Calculated properties

* rhombohedral SrSn$_{3}$Te$_{4}$ in No. 166: HSE06 hybrid DFT calculated E$_{g}$ (direct) 0.77 eV, calculated energy gap including spin-orbit interaction 0.58 eV
* tetragonal SrRh$_{4}$Si$_{3}$ in No. 123: r2SCAN meta-GGA current spin polarization (I$_{maj}$ − I$_{min}$)/(I$_{maj}$ + I$_{min}$) 0.00 %, smallest principal plasma frequency 4.24 eV, ω$_{p}$ (maximum over directions) 4.32 eV, ρ × λ 16.6 10⁻¹⁶ Ω m², product of bulk resistivity and mean free path along the most favourable axis 15.9 10⁻¹⁶ Ω m², ρ × λ (worst-case axis) 17.0 10⁻¹⁶ Ω m²
* cubic Cs$_{2}$SiH$_{6}$ in No. 225: HSE06 hybrid DFT volume 17 Å³ per atom
* orthorhombic Sc$_{3}$P in No. 62: r2SCAN+rVV10 modulus of rigidity (G) 52 GPa, Young's modulus E 129 GPa
* trigonal Y$_{2}$O$_{2}$(O$_{2}$) in No. 164: r2SCANh high-frequency relative permittivity 3.56, lowest optical phonon frequency at Γ 63 cm^-1, highest zone-centre vibrational frequency including the LO shift 955 cm^-1
* Ca3Al2Ge2 in Immm: r2SCAN meta-GGA modulus of rigidity (G) 38 GPa, Young's modulus E 91 GPa
* L21 PrAg2In: r2SCAN meta-GGA clean-limit λ$_{L}$ (r2SCAN, SOC-corrected where applicable) 55 nm, r2SCAN superconducting coherence length in the clean limit, including any spin-orbit correction 1931 nm, λ⟨ω²⟩ 36.7 meV², α²F-weighted log-average phonon energy from r2SCAN, including any correction for SOC 5.7 meV
* orthorhombic AuGe$_{2}$ in No. 58: r2SCAN meta-GGA volume 20 Å³ per atom
* orthorhombic Ti$_{2}$Nb$_{3}$B$_{6}$ in No. 65: r2SCAN meta-GGA density ρ 6.34 g/cm3, energy above the lowest-energy combination of other phases 19 meV atom⁻¹, energy of cohesion 6.90 eV atom⁻¹, Fermi-level density of states 0.20 per eV per atom
* tetragonal Zr$_{3}$GeO$_{8}$ in No. 121: r2SCAN meta-GGA modulus of rigidity (G) 64 GPa, Young's modulus E 175 GPa
* orthorhombic LiAl(CN$_{2}$)$_{2}$ in No. 60: HSE06, without spin-orbit coupling calculated absorber energy bandgap (E$_{g}$) in the photodiode 4.83 eV
* rhombohedral Pd$_{4}$Ga$_{3}$Ge in No. 146: r2SCAN meta-GGA calculated VBM–CBM gap 0.0 eV